Simulation summary

bare copper(111) versus amorphous SiO2, OH coverage 4.1 nm⁻², initial uptake of (cyclopentadienyl)tris(dimethylamido)hafnium after the inhibitor benzotriazole (100 Pa; a full layer wherever it stays), precursor supplied at 10 Pa
functional: transition-state theory on rev-vdW-DF2//r²SCAN+rVV10 (no better than guessing on published processes)
remark: this method missed its lab check on sticking probabilities; first steps on ideal surfaces, not a film's selectivity; one patch of a glass that a learned potential made; the slab has a lower form; this approach missed its lab check on selectivity; uptake on Cu(111) is rough; uptake on SiO2 is rough
log10 of the Cu(111)/SiO2 uptake rate ratio at 150 °C: -43.3
log10 of the Cu(111)/SiO2 uptake rate ratio at 250 °C: -35.4
log10 of the Cu(111)/SiO2 uptake rate ratio at 350 °C: -30.1